DFT results

We ran HSE06 with a spin-orbit shift on monolayer BiOBr stacked on monolayer BiTeCl and found that its calculated lower sheet's gap is 1.337 eV and its calculated upper sheet's gap is 3.008 eV.

We ran HSE06 with a spin-orbit shift on monolayer In2Se3-tet stacked on monolayer Bi<sub>2</sub>Se<sub>3</sub> (remark: unreliable, as it has next to no gap) and found that its calculated lower sheet's gap is 0.792 eV and its calculated upper sheet's gap is 1.504 eV.

We ran HSE06 with a spin-orbit shift on monolayer SbI<sub>3</sub> stacked on monolayer Bi<sub>2</sub>Te<sub>2</sub>S and found that its calculated lower sheet's gap is 0.576 eV and its calculated upper sheet's gap is 2.416 eV.

We ran HSE06 with a spin-orbit shift on monolayer BiTeBr stacked on monolayer PtSe<sub>2</sub> and found that its calculated lower sheet's gap is 1.741 eV and its calculated upper sheet's gap is 1.226 eV.

When monolayer PbI<sub>2</sub> stacked on monolayer Mo<sub>0.25</sub>W<sub>0.75</sub>S<sub>2</sub> is calculated with HSE06 with a spin-orbit shift, the calculated lower sheet's gap is 2.048 eV and the calculated upper sheet's gap is 2.450 eV.

When antimonene on BiClTe is calculated with HSE06 with a spin-orbit shift, the calculated lower sheet's gap is 1.337 eV and the calculated upper sheet's gap is 1.466 eV.

We ran HSE06 with a spin-orbit shift on monolayer PtSTe stacked on monolayer PbI<sub>2</sub> and found that its calculated lower sheet's gap is 2.450 eV and its calculated upper sheet's gap is 1.230 eV.

We ran HSE06 with a spin-orbit shift on monolayer BiITe stacked on monolayer WSeS and found that its calculated lower sheet's gap is 1.904 eV and its calculated upper sheet's gap is 0.974 eV.